First-principles data

| formula | symmetry | method | calculated energy gap [eV] |
|---|---|---|---|
| LiAgIn2Se4 | I-4 | HSE06 | 1.80 |